{"compound": "VPt3Zn2", "system": "thin (110)-oriented layer, ~8 Å slab cut parallel to {110} of the tetragonal parent structure, with Pd occupying the outermost Pt sites", "method": "HSEsol", "electronic DOS in a window of about ±0.2 eV centered on the Fermi energy [states/eV per atom]": 0.343}
{"compound": "Rh5AgIn4(101) slab", "space_group": "P4/mmm, #123", "system": "9.4 Å thick", "method": "HSE12s", "electronic DOS in a window of about ±0.2 eV centered on the Fermi energy [states/eV per atom]": 0.342}